Calculated properties

We ran r2SCAN+rVV10 with HSE06 band edges on rhombohedral MgTiO₃(0001)/zinc-blende AlSb(111)B and found that its valence band lineup (MgTiO₃ measured from AlSb) is -4.43 eV and its conduction band lineup (MgTiO₃ measured from AlSb) is -0.722 eV.
When triclinic HfZrO₄(001) [baddeleyite (001)]/cubic ZrO₂(110) is calculated with r2SCAN+rVV10 with HSE06 band edges, the valence band lineup (HfZrO₄ measured from ZrO₂) is -0.0975 eV and the conduction band lineup (HfZrO₄ measured from ZrO₂) is 0.275 eV.
When a film of orthorhombic TiSi(001) on monoclinic Bi₂O₃(111̄) is calculated with r2SCAN+rVV10, the closest atomic contact across the interface is 1.74 Å and the interface dipole Δ is 0.303 eV.
We ran r2SCAN+rVV10 with HSE06 band edges on Fm-3m Au(111) on P3121 BeF2(10-10) (remark: this method failed a lab check: a barrier's change between two metals on one substrate) and found that its φ_Bn is 4.30 eV and its φ_Bp is 6.77 eV.
We ran r2SCAN+rVV10 on a film of rhombohedral Bi₂Se₃(0001) on ε-GaSe(0001) and found that its work of separation is 0.212 J/m², its closest atomic contact across the interface is 3.52 Å and its interface dipole Δ is 0.188 eV.
We ran r2SCAN+rVV10 on a film of hexagonal AgCoO₂(0001) on rhombohedral MgB₉N(0001) and found that its closest atomic contact across the interface is 2.21 Å and its interface dipole Δ is -0.777 eV.
We ran r2SCAN+rVV10 with HSE06 band edges on tetragonal Sr₄As₂O(101)/rhombohedral Bi₂Te₃(0001) and found that its valence band lineup (Sr₄As₂O measured from Bi₂Te₃) is 0.327 eV and its conduction band lineup (Sr₄As₂O measured from Bi₂Te₃) is 1.81 eV.
We ran r2SCAN with HSE06 band edges on IrGe on InGaP2(001) (remark: this method failed a lab check: a barrier's change between two contacts on one III–V crystal; this method failed a lab check: a barrier's change between two nitrides or other such compounds on Si or Ge) and found that its φ_Bn is 0.919 eV and its φ_Bp is 0.815 eV.
We ran r2SCAN+rVV10 with HSE06 band edges on R32 Ga7Te10(01-12) on Fddd Sc2S3(001) and found that its valence band lineup (Ga₇Te₁₀ measured from Sc₂S₃) is 0.767 eV and its conduction band lineup (Ga₇Te₁₀ measured from Sc₂S₃) is 0.323 eV.
We ran r2SCAN+rVV10 with HSE06 band edges on triclinic Fe₃Al₂Si₃(001)/rhombohedral KDyS₂(0001) (remark: 4f levels left out) and found that its valence band lineup (Fe₃Al₂Si₃ measured from KDyS₂) is 0.939 eV and its conduction band lineup (Fe₃Al₂Si₃ measured from KDyS₂) is -1.22 eV.
When a film of tetragonal MoO₂(001) on TiSi₂(010) [Cmcm] is calculated with r2SCAN+rVV10, the work of separation is 3.61 J/m², the closest atomic contact across the interface is 1.89 Å and the work function difference (MoO₂ minus TiSi₂) is 0.531 eV.
When a film of cubic Si(100) on orthorhombic Sr₂Sn(001) is calculated with r2SCAN+rVV10, the work of separation is 1.59 J/m², the closest atomic contact across the interface is 2.66 Å and the interface dipole Δ is 2.24 eV.
We ran r2SCAN+rVV10 on P4/nmm BaHCl(001) on F-43m ZnTe(110), fit 2 and found that its work of separation is 0.169 J/m², its closest atomic contact across the interface is 3.21 Å and its interface dipole Δ is -0.0538 eV.
When 2L-Nb₃SiTe₆ is calculated with r2SCAN+rVV10, the interfacial normal stiffness is 62.5 GPa/nm, the shear stiffness K_s is 17.7 GPa/nm and the interlayer gap between outermost atomic planes is 3.28 Å.
We ran r2SCAN+rVV10 on MgAl2S4 on SnSb2Te4 and found that its binding energy between the layers is 12.9 meV Å⁻², its vdW gap width is 3.61 Å and its interface dipole Δ is -0.0929 eV.
When a film of palmierite-type Sr₃V₂O₈(0001) on hexagonal MoTe₂(0001) is calculated with r2SCAN+rVV10, the work of separation is 0.321 J/m², the closest atomic contact across the interface is 3.43 Å and the interface dipole Δ is -0.460 eV.